Calculated properties

lead scandium tin oxide PbSc2SnO6 (#146) by r2SCAN => lowest zone-center optical phonon frequency (negative if imaginary) 83.06 cm⁻¹
CuHg2GaSe4 (I-4), +1.5% shear strain between [110] and [001] by GAM => lowest zone-center optical phonon frequency (negative if imaginary) 31.63 cm⁻¹